With PBEsol on HSE06 geometries, we obtain for substitutional gold on the hafnium site (Au<sub>Hf</sub>) in baddeleyite-type HfO<sub>2</sub> (q = 0, S = 1/2, approximately C1 symmetry) (remark: this charge is never the stable one) a spin population summed over all Au atoms of 0.02 electrons, a spin population summed over all Hf atoms of -0.02 electrons and a spin population summed over all O atoms of 1.00 electrons. Calculations on Au migration by the vacancy mechanism in Au in Fm-3m (path: a nearest-neighbour hop) with r2SCAN (remark: the same calculation in PBEsol missed its lab check) yield a lowest eigenvalue of the saddle-point elastic dipole tensor relative to the orientation-averaged ground state (positive for lattice expansion) of 0.8 eV, a middle principal value of the elastic dipole difference between the transition state and the orientational average of the ground state, positive for expansion of 1.6 eV and a highest principal value of the activation elastic dipole tensor (saddle point minus orientation-averaged ground state, positive for expansion) of 5.5 eV.